Computed values

monoclinic ZrO2, substitutional Sb impurity at the Zr site, minimum-energy configuration at every charge state
functional: HSE06
remark: not checked against measurements
variation in defect formation energy with Fermi level at the top of the valence band, charge state -1, isotropic volume change of -1.5%: 188 meV
variation in defect formation energy with Fermi level at the top of the valence band, charge state -1, isotropic volume change of +1.5%: -174 meV
change in defect formation energy at -2% biaxial strain in the (001) plane for charge state -1, with the Fermi level at the VBM: 339 meV
change in defect formation energy at +2% biaxial strain in the (001) plane for charge state -1, with the Fermi level at the VBM: -334 meV
change in defect formation energy at -1% strain under uniaxial stress along [100], charge state -1, Fermi level at the VBM: 88 meV
change in defect formation energy at +1% strain under uniaxial stress along [100], charge state -1, Fermi level at the VBM: -91 meV

TiN, substitutional Ta impurity at the Ti site
functional: r²SCAN
remark: not checked against measurements
defect relaxation volume: 2.7 Å^3
biaxial strain coefficient of the formation energy, (001) plane, tensile strain positive: -79 meV/%
strain coefficient of the formation energy for uniaxial stress along [100], tension positive: -32 meV/%

bare Ru(0001), reaction HfCp(NMe2)3 → C11H22HfN3* + H* (by C-H scission; HfCp(NMe2)3 = (cyclopentadienyl)tris(dimethylamido)hafnium) at a full inhibitor layer of diethyl sulfide (bound by Et2S → C2H5S* + C2H5*; 2.5 per nm²), less one molecule per cell,, 1.57 nm² cell, gas at 10 Pa
functional: transition-state theory on r2SCAN+rVV10
remark: not checked against measurements; with estimated vibrations
Arrhenius activation energy of the surface reaction starting from the adsorbed state at 250 °C: 0.62 eV
log₁₀ of the Arrhenius prefactor for the surface reaction starting from the adsorbed state, in s⁻¹, at 250 °C: 13.1
base-10 logarithm of the unimolecular rate constant from the adsorbed state in s⁻¹ at 250 °C: 7.1
log10(k_rev/s⁻¹) at 250 °C: 5.6
log10 of the probability of reaction per gas-surface collision at 250 °C: 0.0

wurtzite GaN doped with 8.33% Y on the cation sites, (0001) film, equibiaxial strain -3%, one SQS realization, cell contents Ga44Y4N48
functional: r²SCAN
remark: not checked against measurements
thickness coupling coefficient kt²: 0.8 %

CH3CH2CH2CH3 on Si-terminated C54-TiSi2(111)
functional: optB88-vdW//rev-vdW-DF2
remark: the same calculation in rev-vdW-DF2 missed its lab check
E_ads (negative if bound): -0.47 eV
energy of formation from CH4(g) and H2(g): 1.49 eV

alpha-Al2O3, substitutional Li impurity at the Al site
functional: HSE06
distance between Li and its nearest neighbor O in the +1 charge state: 1.94 Å
displacement of Li from the lattice site in charge state +1: 0.12 Å
distance between Li and its nearest neighbor O in the 0 charge state: 1.82 Å
displacement of Li from the lattice site in charge state 0: 0.20 Å
distance between Li and its nearest neighbor O in the -2 charge state: 1.91 Å
displacement of Li from the lattice site in charge state -2: 0.14 Å

β-Si3N4(0001) with 6.0 NH2/nm² and 6.0 NH/nm², band of the rock of NH2 bonded to Si (mixed with the bend of NH bonded to two Si; 7 modes per cell) at the reacting site before the step N-MoF5* + NH3 → N-MoF4(NH2)* + HF (earlier: MoF6 binds at N-H and loses F as HF; one surface proton had also moved), lateral cell size 1.5 nm²
functional: GGA-PBEsol
remark: such values missed their lab check in r2SCAN+rVV10; less sure, as it couples to atoms that were held
mean harmonic wavenumber weighted by IR intensity: 836 cm^-1

HCOOH/Ir(211)
functional: detailed balance with unit sticking on r2SCAN+rVV10//rev-vdW-DF2
remark: the same calculation in rev-vdW-DF2 missed its lab check on binding energies
log10 of the desorption rate constant in s⁻¹ at 200 °C: 2.7
log10 of the desorption rate constant in s⁻¹ at 300 °C: 5.0
log10 of the desorption rate constant in s⁻¹ at 400 °C: 6.7

Mo (Im-3m, no. 229), (123)[-1-11] shear loading, all other σ_ij = 0
functional: r²SCAN
shear modulus G at small strain: 135 GPa

monoclinic HfO2 (P21/c), C on O's site, on the O site with 3 Hf neighbours at a mean 2.08 Å, net spin 0 μB at charge +2 and 1 μB at charge +1, in a metastable form at charge +2
functional: HSE06 + one-dimensional multiphonon theory
remark: one charge is never the lowest (negative U); the spin is unsure; a lower electronic state was found; other routes probably dominate; such values missed their lab check badly, and real capture can be far faster
direct multiphonon electron capture cross-section at 300 K, charge state +2: 1.5e-20 cm²
direct multiphonon electron capture cross-section at 150 K, charge state +2: 2.4e-21 cm²
direct multiphonon electron capture cross-section at 450 K, charge state +2: 1.3e-19 cm²
nonradiative electron capture coefficient at 300 K, direct multiphonon emission, for a center initially in charge state +2: 1.4e-13 cm³/s
activation energy of the electron capture cross-section near 300 K, charge state +2: 0.11 eV

Si, H–Fe complex (H_{i}–Fe_{i}), charge 0, spin 3/2, about Cs symmetry, nucleus: Fe with 9 Si at 2.39 to 2.88 Å, part of the defect and with the most spin
functional: DD-PBE0 on HSE06 geometries
atomic spin population (Voronoi partitioning): 2.507 electrons

second transition state in the aqueous cleavage of the Si-O bond of Si(CH3)(OH)2-OSi(OH)3 (a cluster model of a low-k organosilicate) by HF2⁻, 3 further explicit waters, etchant at 1 mol/L, associative path; at this point: H transfer
functional: B3LYP-D4/C-PCM
Si-O bond distance (bond to the leaving group): 1.910 Å
magnitude of the unstable-mode frequency: 219 cm^-1

dried amorphous SiO2, with strained, exposed Si and 1.4 free OH per nm², band of the symmetric Hf-Cl stretch of Cl bonded to Hf (one mode per cell) at the reacting site after the step O-H* + HfCl4 → O-HfCl3* + HCl, 1.5 nm² cell
functional: GGA-PBEsol
remark: such values missed their lab check in r2SCAN+rVV10; one small patch, and a learned potential made the glass; the product may have lower forms
vibrational frequency in the harmonic approximation: 377 cm^-1

perovskite compound LaAlO3, film orientation: (111), biaxial strain: 0%, SG: C2/c
functional: r2SCAN+rVV10
remark: not checked against measurements; its symmetry isn't settled
mean bond distance around La: 2.650 Å
minimum La bond distance d_min: 2.500 Å
effective coordination number of La: 11.4
max. La displacement from ideal site: 0.00 Å
mean bond distance around Al: 1.897 Å
minimum Al bond distance d_min: 1.896 Å

gas-phase reaction Se(OiPr)2 → Se(OH)(OiPr) + propene
functional: transition-state theory on PBE0-D3(BJ)
remark: not checked against measurements
log10 k_uni (s⁻¹) in the high-pressure limit at 200 °C: -10.7
log10 k_uni (s⁻¹) in the high-pressure limit at 300 °C: -6.3
log10 k_uni (s⁻¹) in the high-pressure limit at 400 °C: -3.3

the gas-phase reaction Zr(NMe2)2(OiPr)2 → Zr(NMe2)2(OiPr) + OiPr
functional: a collision-limit estimate on PBE0-D3(BJ)
remark: not checked against measurements
upper-limit estimate of log10(k_∞ / s⁻¹) at T = 200 °C: -31.8
upper-limit estimate of log10(k_∞ / s⁻¹) at T = 300 °C: -22.7
upper-limit estimate of log10(k_∞ / s⁻¹) at T = 400 °C: -16.4

hafnon (HfSiO4), substitutional B impurity at the Si site, charge 0, spin 1/2, about Cs symmetry, nucleus: Hf with 8 O at 2.08 to 2.37 Å, 2.37 Å from the atom with the most spin
functional: PBEsol on HSE06 geometries
remark: the isotropic part lacks core polarization
¹⁷⁷Hf Fermi contact hyperfine interaction: -8.95 MHz
dipolar ¹⁷⁷Hf hyperfine coupling constant T (A∥ = a_iso + 2T): -0.38 MHz

4H-SiC, substitutional W impurity at the Si site, 4H polytype, charge +1, spin 1/2, on the quasi-cubic site of Si, about Cs symmetry, nucleus: Si with 4 C at 1.87 to 1.91 Å, 3.06 Å from the atom with the most spin, mean of 2 alike
functional: PBEsol on HSE06 geometries
atomic spin population (Voronoi partitioning): 0.008 electrons

dissociative electron attachment to gas-phase MgI(NH2) yielding Mg(NH2)⁻ + I
functional: CCSD(T)//ωB97X-D3(BJ)
remark: not checked against measurements
thermodynamic threshold energy at 0 K: 2.40 eV

amorphous phase of InGaZnO4 (270 K/ps quench), O atom (bonded to 1 Ga and 2 Zn; to 2 Ga and 2 Zn without the defect; 3.16 Å from the defect) at an O vacancy (charge +2; the missing O was bonded to 1 In, 1 Ga and 1 Zn; nearest metals Zn at 2.1 Å, In at 2.5 Å, Ga at 3.0 Å, Ga at 3.1 Å and Ga at 3.5 Å)
functional: r²SCAN
remark: not checked against measurements; a learned potential made the glass; without the cell's charged background, about 0.2 eV higher per unit of positive charge; with the core hole its sign may differ
O 1s binding energy shift in the initial-state approximation, relative to the O mean in the pristine film: -0.34 eV
initial-state oxygen 1s core-electron binding energy minus that of the same atom without the defect: -0.27 eV

gas-phase dissociative electron attachment e⁻ + InMe2Br → InMeBr⁻ + CH3
functional: PBE0-D3(BJ)//ωB97X-D3(BJ)
remark: not checked against measurements
thermodynamic threshold energy at 0 K: 0.48 eV

TaSi2 (P6222, no. 180), W impurity, element-rich limits at μ_i = μ_i(pure element) or where a vacancy formation energy reaches zero, other compounds neglected
functional: PBEsol on r2SCAN geometries
remark: the same calculation in r2SCAN missed its lab check; this route is in doubt
Q (V_Ta mechanism, equilibrium, Ta-rich, from the most stable site): 8.89 eV
Q (V_Ta mechanism, equilibrium, Si-rich, from the most stable site): 7.14 eV

InP, substitutional Zr impurity at the In site
functional: r2SCAN+rVV10
N_unpaired (q = +1): 0.0
N_unpaired (q = 0): 1

gaseous AgCl(PMe3)⁺, doublet, cation of: chloro(trimethylphosphine)silver
functional: ωB97X-D3(BJ)
Ag Hirshfeld charge: 0.54 e
Cl Hirshfeld charge: -0.20 e
Hirshfeld charge on the trimethylphosphine ligand: 0.67 e
net Hirshfeld spin population at the Ag site: 0.28
net Hirshfeld spin population at the Cl site: 0.35
sum of Hirshfeld atomic spin populations over the PMe3 ligand: 0.37